First-principles data

## wolframite-type InVO4 (P2/c), holes
r2SCAN + SOC results
600 K Seebeck coefficient when doped to 1e+18 carriers per cubic centimeter: 740 uV/K
600 K Seebeck coefficient when doped to 1e+19 carriers per cubic centimeter: 542 uV/K
600 K Seebeck coefficient when doped to 1e+20 carriers per cubic centimeter: 347 uV/K
600 K Seebeck coefficient when doped to 1e+21 carriers per cubic centimeter: 169 uV/K

## BaSr2As2 (P-3m1, #164), p-type conduction
HSE06 + SOC results
600 K Seebeck coefficient when doped to 1e+18 carriers per cubic centimeter: 764 uV/K
600 K Seebeck coefficient when doped to 1e+19 carriers per cubic centimeter: 566 uV/K
600 K Seebeck coefficient when doped to 1e+20 carriers per cubic centimeter: 368 uV/K
600 K Seebeck coefficient when doped to 1e+21 carriers per cubic centimeter: 173 uV/K

## Sr4SbAsO (I4mm, #107), p-type conduction
HSE06 + SOC results
600 K Seebeck coefficient when doped to 1e+18 carriers per cubic centimeter: 556 uV/K
600 K Seebeck coefficient when doped to 1e+19 carriers per cubic centimeter: 359 uV/K
600 K Seebeck coefficient when doped to 1e+20 carriers per cubic centimeter: 176 uV/K
600 K Seebeck coefficient when doped to 1e+21 carriers per cubic centimeter: 57 uV/K

## MgSnAsP (I212121), electrons
r2SCAN + SOC results
600 K Seebeck coefficient when doped to 1e+18 carriers per cubic centimeter: -347 uV/K
600 K Seebeck coefficient when doped to 1e+19 carriers per cubic centimeter: -177 uV/K
600 K Seebeck coefficient when doped to 1e+20 carriers per cubic centimeter: -140 uV/K
600 K Seebeck coefficient when doped to 1e+21 carriers per cubic centimeter: -105 uV/K

## TmNbO4 (C2/c), holes
hybrid DFT (HSE06) results
600 K Seebeck coefficient when doped to 1e+18 carriers per cubic centimeter: 739 uV/K
600 K Seebeck coefficient when doped to 1e+19 carriers per cubic centimeter: 541 uV/K
600 K Seebeck coefficient when doped to 1e+20 carriers per cubic centimeter: 346 uV/K
600 K Seebeck coefficient when doped to 1e+21 carriers per cubic centimeter: 173 uV/K

## Na2Ca(SO4)2 (C2/c), holes
r2SCAN + SOC results
remark: The holes are so heavy that they may hop rather than move in bands, which the calculation assumes
600 K Seebeck coefficient when doped to 1e+18 carriers per cubic centimeter: 816 uV/K
600 K Seebeck coefficient when doped to 1e+19 carriers per cubic centimeter: 617 uV/K
600 K Seebeck coefficient when doped to 1e+20 carriers per cubic centimeter: 419 uV/K
600 K Seebeck coefficient when doped to 1e+21 carriers per cubic centimeter: 220 uV/K

## K2Pb2O3 (I213, #199), electrons as charge carriers
r2SCAN + SOC results
600 K Seebeck coefficient when doped to 1e+18 carriers per cubic centimeter: -515 uV/K
600 K Seebeck coefficient when doped to 1e+19 carriers per cubic centimeter: -319 uV/K
600 K Seebeck coefficient when doped to 1e+20 carriers per cubic centimeter: -148 uV/K
600 K Seebeck coefficient when doped to 1e+21 carriers per cubic centimeter: -50 uV/K

## Cd2TeSe (P-4m2, #115), electrons as charge carriers
r2SCAN + SOC results
600 K Seebeck coefficient when doped to 1e+18 carriers per cubic centimeter: -286 uV/K
600 K Seebeck coefficient when doped to 1e+19 carriers per cubic centimeter: -121 uV/K

## Na2TiGeO5 (P4/nmm), holes
r2SCAN + SOC results
600 K Seebeck coefficient when doped to 1e+18 carriers per cubic centimeter: 740 uV/K
600 K Seebeck coefficient when doped to 1e+19 carriers per cubic centimeter: 541 uV/K
600 K Seebeck coefficient when doped to 1e+20 carriers per cubic centimeter: 343 uV/K
600 K Seebeck coefficient when doped to 1e+21 carriers per cubic centimeter: 147 uV/K

## layered double perovskite Cs4CdSb2Cl12, p-type conduction
HSE06 + SOC results
600 K Seebeck coefficient when doped to 1e+18 carriers per cubic centimeter: 694 uV/K
600 K Seebeck coefficient when doped to 1e+19 carriers per cubic centimeter: 496 uV/K
600 K Seebeck coefficient when doped to 1e+20 carriers per cubic centimeter: 297 uV/K
600 K Seebeck coefficient when doped to 1e+21 carriers per cubic centimeter: 95 uV/K

## MgSn2O5 (Cmcm, #63), p-type conduction
r2SCAN + SOC results
600 K Seebeck coefficient when doped to 1e+18 carriers per cubic centimeter: 772 uV/K
600 K Seebeck coefficient when doped to 1e+19 carriers per cubic centimeter: 573 uV/K
600 K Seebeck coefficient when doped to 1e+20 carriers per cubic centimeter: 375 uV/K
600 K Seebeck coefficient when doped to 1e+21 carriers per cubic centimeter: 180 uV/K

## AgNbO3 (Pm-3m), electrons
r2SCAN + SOC results
600 K Seebeck coefficient when doped to 1e+18 carriers per cubic centimeter: -675 uV/K
600 K Seebeck coefficient when doped to 1e+19 carriers per cubic centimeter: -477 uV/K
600 K Seebeck coefficient when doped to 1e+20 carriers per cubic centimeter: -283 uV/K
600 K Seebeck coefficient when doped to 1e+21 carriers per cubic centimeter: -109 uV/K

## OsSbTe (P21/c, #14), electrons as charge carriers
r2SCAN + SOC results
remark: The undoped crystal's own electrons and holes change the coefficient by 10 μV/K or more up to 10¹⁹ per cm³ at 900 K, and the second set's often at heavier doping and lower temperature too. Those values hang on the gap, and on giving electrons and holes the same relaxation time. r2SCAN usually makes a gap too narrow. HSE06 gives these bands a gap of 1.34 eV
600 K Seebeck coefficient when doped to 1e+18 carriers per cubic centimeter: -648 uV/K
600 K Seebeck coefficient when doped to 1e+19 carriers per cubic centimeter: -453 uV/K
600 K Seebeck coefficient when doped to 1e+20 carriers per cubic centimeter: -265 uV/K
600 K Seebeck coefficient when doped to 1e+21 carriers per cubic centimeter: -132 uV/K

## SnGe2Si (I-42d, #122), electrons as charge carriers
r2SCAN + SOC results
remark: The undoped crystal's own electrons and holes change the coefficient by 10 μV/K or more up to 10¹⁸ per cm³ at 600 K and up to 10¹⁹ at 900 K, and the second set's often at heavier doping and lower temperature too. Those values hang on the gap, and on giving electrons and holes the same relaxation time. r2SCAN usually makes a gap too narrow. HSE06 gives these bands a gap of 0.92 eV
600 K Seebeck coefficient when doped to 1e+18 carriers per cubic centimeter: -563 uV/K
600 K Seebeck coefficient when doped to 1e+19 carriers per cubic centimeter: -381 uV/K
600 K Seebeck coefficient when doped to 1e+20 carriers per cubic centimeter: -199 uV/K
600 K Seebeck coefficient when doped to 1e+21 carriers per cubic centimeter: -78 uV/K

## SrYScTe4 (P2/m), holes
HSE06 + SOC results
600 K Seebeck coefficient when doped to 1e+18 carriers per cubic centimeter: 454 uV/K
600 K Seebeck coefficient when doped to 1e+19 carriers per cubic centimeter: 264 uV/K
600 K Seebeck coefficient when doped to 1e+20 carriers per cubic centimeter: 117 uV/K

## Sr2Ca(AsO4)2 (R-3m, #166), electrons as charge carriers
r2SCAN + SOC results
600 K Seebeck coefficient when doped to 1e+18 carriers per cubic centimeter: -476 uV/K
600 K Seebeck coefficient when doped to 1e+19 carriers per cubic centimeter: -281 uV/K
600 K Seebeck coefficient when doped to 1e+20 carriers per cubic centimeter: -112 uV/K

## CLYC (Cs2LiYCl6), p-type conduction
HSE06 + SOC results
600 K Seebeck coefficient when doped to 1e+18 carriers per cubic centimeter: 789 uV/K
600 K Seebeck coefficient when doped to 1e+19 carriers per cubic centimeter: 591 uV/K
600 K Seebeck coefficient when doped to 1e+20 carriers per cubic centimeter: 393 uV/K
600 K Seebeck coefficient when doped to 1e+21 carriers per cubic centimeter: 196 uV/K

## SrCa2PN (P4/mmm, #123), electrons as charge carriers
HSE06 + SOC results
600 K Seebeck coefficient when doped to 1e+18 carriers per cubic centimeter: -453 uV/K
600 K Seebeck coefficient when doped to 1e+19 carriers per cubic centimeter: -260 uV/K
600 K Seebeck coefficient when doped to 1e+20 carriers per cubic centimeter: -107 uV/K

## CaNbO4 (P-1, #2), p-type conduction
HSE06 + SOC results
remark: The holes are so heavy that they may hop rather than move in bands, which the calculation assumes
600 K Seebeck coefficient when doped to 1e+18 carriers per cubic centimeter: 793 uV/K
600 K Seebeck coefficient when doped to 1e+19 carriers per cubic centimeter: 595 uV/K
600 K Seebeck coefficient when doped to 1e+20 carriers per cubic centimeter: 396 uV/K
600 K Seebeck coefficient when doped to 1e+21 carriers per cubic centimeter: 192 uV/K

## Ag2MgTiSe4 (I-4, #82), p-type conduction
HSE06 + SOC results
600 K Seebeck coefficient when doped to 1e+18 carriers per cubic centimeter: 714 uV/K
600 K Seebeck coefficient when doped to 1e+19 carriers per cubic centimeter: 516 uV/K
600 K Seebeck coefficient when doped to 1e+20 carriers per cubic centimeter: 321 uV/K
600 K Seebeck coefficient when doped to 1e+21 carriers per cubic centimeter: 144 uV/K

## Y3Rh9Sn3Si2 (P-62m, #189), electrons as charge carriers
HSE06 + SOC results
600 K Seebeck coefficient when doped to 1e+18 carriers per cubic centimeter: -10 uV/K
600 K Seebeck coefficient when doped to 1e+19 carriers per cubic centimeter: -10 uV/K
600 K Seebeck coefficient when doped to 1e+20 carriers per cubic centimeter: -11 uV/K
600 K Seebeck coefficient when doped to 1e+21 carriers per cubic centimeter: -18 uV/K

## matlockite-type SrBrF, p-type conduction
r2SCAN + SOC results
600 K Seebeck coefficient when doped to 1e+18 carriers per cubic centimeter: 777 uV/K
600 K Seebeck coefficient when doped to 1e+19 carriers per cubic centimeter: 579 uV/K
600 K Seebeck coefficient when doped to 1e+20 carriers per cubic centimeter: 383 uV/K
600 K Seebeck coefficient when doped to 1e+21 carriers per cubic centimeter: 201 uV/K

## LuN (Fm-3m, #225), p-type conduction
r2SCAN + SOC results
remark: The undoped crystal's own electrons and holes change the coefficient by 10 μV/K or more up to 10¹⁹ per cm³ at 300 K, up to 10²⁰ at 600 K and up to 10²⁰ at 900 K, and the second set's often at heavier doping and lower temperature too. Those values, of which some even have their sign reversed, hang on the gap, and on giving electrons and holes the same relaxation time. r2SCAN usually makes a gap too narrow
600 K Seebeck coefficient when doped to 1e+18 carriers per cubic centimeter: -99 uV/K
600 K Seebeck coefficient when doped to 1e+19 carriers per cubic centimeter: 20 uV/K
600 K Seebeck coefficient when doped to 1e+20 carriers per cubic centimeter: 194 uV/K
600 K Seebeck coefficient when doped to 1e+21 carriers per cubic centimeter: 70 uV/K

## β-Sr2SiO4 (P21/c), electrons
HSE06 + SOC results
600 K Seebeck coefficient when doped to 1e+18 carriers per cubic centimeter: -474 uV/K
600 K Seebeck coefficient when doped to 1e+19 carriers per cubic centimeter: -279 uV/K
600 K Seebeck coefficient when doped to 1e+20 carriers per cubic centimeter: -110 uV/K